{"compound": "alpha-Al2O3", "system": "substitutional Ag impurity at the Al site (Ag(Al)), M_tot = 1 μ_B at q = -1, M_tot = 0 μ_B at q = -2", "method": "HSE06", "remark": "such energies were too low in their lab check", "vertical emission energy if radiative (electron capture at charge -1) [eV]": 2.86, "vertical photoionization energy (electron release from charge -2) [eV]": 5.84, "vertical emission energy if radiative (hole capture at charge -2) [eV]": 2.28, "vertical photoionization energy (hole release from charge -1) [eV]": 5.25}
{"compound": "A-type La2O3", "system": "substitutional Cr impurity at the La site (Cr(La)), spin-polarized, total moment 4 μB at charge state -1 and 5 μB at charge state -2, not the lowest-energy structure but a metastable one at charge state -1", "method": "DD-r2SCAN", "remark": "one charge is never the lowest (negative U); the spin is unsure; the host also self-traps holes; such values missed their lab check", "vertical emission energy if radiative (hole capture at charge -2) [eV]": 3.42, "vertical photoionization energy (hole release from charge -1) [eV]": 5.95}
{"compound": "rutile TiO2", "space_group": "P4_2/mnm", "system": "substitutional Re impurity at the Ti site (Re(Ti)), spin-polarized, total moment 1 μB at charge state +2 and 2 μB at charge state +1, not the lowest-energy structure but a metastable one at charge state +1", "method": "DD-r2SCAN", "remark": "depends on the cell's size; such values missed their lab check", "vertical emission energy if radiative (electron capture at charge +2) [eV]": 0.46, "vertical photoionization energy (electron release from charge +1) [eV]": 2.12}
{"compound": "GaN", "system": "complex of a substitutional Mg impurity at the Ga site and a missing Ga atom (Mg(Ga)–v(Ga)), M_tot = 3 μ_B at q = -1, M_tot = 2 μ_B at q = -2", "method": "DD-r2SCAN", "remark": "the spin is unsure; the pair isn't bound at some charges; such values missed their lab check", "vertical emission energy if radiative (electron capture at charge -1) [eV]": 1.12, "vertical photoionization energy (electron release from charge -2) [eV]": 2.25, "vertical emission energy if radiative (hole capture at charge -2) [eV]": 1.44, "vertical photoionization energy (hole release from charge -1) [eV]": 2.57}